Simulation summary

| Formula | System | Functional | Calculated band gap Eg [eV] | measured |
|---|---|---|---|---|
| theta-Al2O3 (100) | 11.6 Å film | WC | 4.2 | bulk Al2O3 (θ, C2/m): band gap 7.4 eV |